{"compound": "(001) Ba3Fe2O6 surface", "space_group": "I4/mmm", "system": "O-terminated, with Ba beneath, from the bulk band edges", "method": "hybrid DFT (HSE06)", "ionization potential [eV]": 4.35}
{"compound": "(010) NaLaNiWO6 surface", "space_group": "P2_1/m", "system": "terminated by a half layer of O, with NaLaNiWO2 beneath, from the bulk band edges", "method": "hybrid DFT (HSE06)", "ionization potential [eV]": 7.38}
{"compound": "(101) chalcopyrite CdGeP2 surface", "space_group": "I-42d", "system": "terminated by a half layer of P, with Cd beneath, from the bulk band edges", "method": "hybrid DFT (HSE06)", "ionization potential [eV]": 5.05}
{"compound": "Ge5Si11", "space_group": "Cm", "system": "(112) surface, ending in Ge2Si6 over Ge3Si5, from the bulk band edges", "method": "DFT (r2SCAN)", "ionization potential [eV]": 5.06}
{"compound": "(102) LiCaGaN2 surface", "space_group": "P2_1/c", "system": "LiGa-terminated, with N beneath, from the bulk band edges", "method": "hybrid DFT (HSE06)", "ionization potential [eV]": 3.77}
{"compound": "(110) Mg2Nb2O7 surface", "space_group": "C2/m", "system": "O-terminated, with O and Mg beneath, from the bulk band edges", "method": "hybrid DFT (HSE06)", "ionization potential [eV]": 8.76}
{"compound": "BaSr3S4", "space_group": "P4/mmm", "system": "(111) surface, ending in BaS over SrS, from the bulk band edges", "method": "hybrid DFT (HSE06)", "ionization potential [eV]": 5.00}
{"compound": "(20-1) Sr2PtSbO6 surface", "space_group": "C2/m", "system": "terminated by a half layer of O, with a half layer of Sb, a half layer of O and Sr beneath, from the bulk band edges", "method": "DFT (r2SCAN)", "ionization potential [eV]": 5.30}